DFT results

| compound | symmetry | case | functional | remark | result | experiment |
|---|---|---|---|---|---|---|
| rhombohedral CdMnS2 | R-3m, rhombohedral | - | MACE-MPA-0 (machine-learned potential) | - | bulk modulus 73 GPa | - |
| rhombohedral ordered AlP0.4As0.6 | R3m, rhombohedral | +1% (0001) biaxial strain | PBE0 | - | theoretical band gap 2.77 eV | - |
| tetragonal perovskite SRO | I4/mcm, tetragonal | +2% (001) biaxial strain | PBE | - | DOS within ~0.2 eV of EF 0.508 states/eV per atom; spin polarization P close to the Fermi level -31.38 %; maximum local spin moment 1.278 μB; energy difference ΔE with respect to the unstrained lattice 7.922 meV atom⁻¹; average in-plane normal stress (+ tensile, − compressive) 5.185 GPa | unstrained SrRuO3 (perovskite, Pnma): ordered moment = 1.4 μB (for Ru, neutron diffraction) |
| trigonal Ga5AlAs5Bi | P3m1, trigonal | - | MACE-MPA-0 (machine-learned potential) | without LO-TO splitting | top zone-centre optical mode 327 1/cm | - |
| hexagonal Zr2AlN | P63/mmc, hexagonal | - | r2SCAN | - | DOS within ~0.2 eV of EF 0.375 states/eV per atom | - |
| trigonal ordered In0.5Ga0.5P | P3m1, trigonal | - | PBEsol | - | volume per atom 22.7 Å³/atom | - |
| trigonal TiMo3N4 | P-3m1, trigonal | +2% (0001) biaxial strain | LDA | - | volume per atom 9.8 Å³/atom | - |
| tetragonal PbCdO2 | P4mm, tetragonal | - | rev-vdW-DF2 | - | theoretical band gap 1.42 eV | - |
| TiNbSi2 | Pmmm | +1.5% uniaxial strain along [010] | LDA | - | volume per atom 14.6 Å³/atom | - |
| monoclinic ZrTi2PtSi4 | Pm, monoclinic | - | rSCAN | - | DOS within ~0.2 eV of EF 0.539 states/eV per atom | - |
| tetragonal magnesia | P42/mnm, tetragonal | - | HSE06@PBE | - | theoretical smallest valence-to-conduction band gap at the same k-point 4.945 eV | MgO (Fm-3m): band gap = 7.83 eV |
| trigonal FePtNi2 | P-3m1, trigonal | - | AM05 | - | magnetization M 1.08 μB/atom | - |
| L11 PtAg | R-3m | - | TPSS | - | volume per atom 16.0 Å³/atom | - |
| tetragonal Sc2InN3 | I4/mmm, tetragonal | - | SevenNet-l3i5 (machine-learned potential) | - | Hill shear modulus 108.2 GPa; polycrystalline Young's modulus (Hill) 271.8 GPa; C11 344.9 GPa; C12 104.8 GPa; C13 117.0 GPa; C33 302.9 GPa | - |
| rhombohedral ordered Sn0.25Si0.75 | R3m, rhombohedral | at the lattice parameters of GeSi3 | PBE | - | Hill shear modulus 42.24 GPa; polycrystalline Young's modulus (Hill) 112.7 GPa; C11 171.4 GPa; C12 88.80 GPa; C13 74.63 GPa; C33 202.0 GPa | - |
| trigonal ordered MoS1.5Se0.5 | P-3m1, trigonal | (0001) plane strained biaxially by +3%, remaining dimensions unchanged | PBE+D3(BJ) | - | average electron effective mass 0.58 m_0 | - |
| Pb3Zr2TiO9 | Amm2 | -4.5% biaxial strain in the (100) plane | r2SCAN+rVV10 | - | volume per atom 13.0 Å³/atom | - |
| bct Sn | I4/mmm | - | r2SCAN | - | DOS within ~0.4 eV of EF 0.524 states/eV per atom; Γ-point frequency of the computational cell's topmost phonon branch 86.92 1/cm | - |
| orthorhombic TiCr2Ge6 | C222, orthorhombic | - | r2SCAN | doubtful | volume per atom 15.2 Å³/atom | - |
| monoclinic BiMnS3 | C2/m, monoclinic | - | HSE06 | - | theoretical smallest valence-to-conduction band gap at the same k-point 1.048 eV; maximum local spin moment 3.423 μB | - |
| orthorhombic ordered Ba0.5Ca0.5HfO3 | Amm2, orthorhombic | - | PBEsol | - | volume per atom 13.8 Å³/atom | - |
| molybdic oxide | - | 2D slab, both in-plane lattice constants changed by +3% | PBE0@PBE | - | CBM depth below vacuum 5.76 eV | - |
| monoclinic ordered In0.1Ga0.1Al0.8P | Cm, monoclinic | - | PBE+D3(BJ) | doubtful | average electron effective mass 0.34 m_0 | - |
| MgZrBi2 | R-3m | +0.5% uniaxial strain along [0001] | PBEsol | - | volume per atom 26.8 Å³/atom | - |